Simulation summary

r2SCAN meta-GGA predicts that GdSnSbO6 (P312) has a formation energy of -2.3 eV per atom.
r2SCAN+rVV10 gives cubic CaAl2O4 (No. 227) a formation energy of -3.2 eV per atom. Experimentally, CaAl2O4 (P21/c) has a formation enthalpy of -556.18 kcal/mol (298 K).
r2SCAN+rVV10 predicts that monoclinic KAg3Te2 (No. 12) has a formation energy of -0.4 eV per atom.
r2SCAN meta-GGA predicts that rhombohedral La2NCl (No. 166) has a formation energy of -1.9 eV per atom.
r2SCAN meta-GGA predicts that orthorhombic Ca2Cu2Ag (No. 65) has a formation energy of -0.2 eV per atom.
PBE0 predicts that triclinic LiSrHf7O16 (No. 1) has a formation energy of -3.4 eV per atom.
r2SCAN+rVV10 predicts that cubic Zr3TiO (No. 221) has a formation energy of -1.2 eV per atom.
r2SCAN meta-GGA predicts that triclinic Ra2Sb2O7 (No. 2) has a formation energy of -2.0 eV per atom.
r2SCAN meta-GGA gives KGdMo2O8 (P-1) a formation energy of -2.6 eV per atom.
r2SCANh gives monoclinic Sn8O8(SO4)7(SeO4) (No. 5) a formation energy of -1.5 eV per atom.
r2SCAN+rVV10 gives Cd8Zn3RhTe12 (P1) a formation energy of -0.4 eV per atom.
r2SCAN+rVV10 predicts that tetragonal CdAl4Sb4S (No. 82) has a formation energy of -0.3 eV per atom.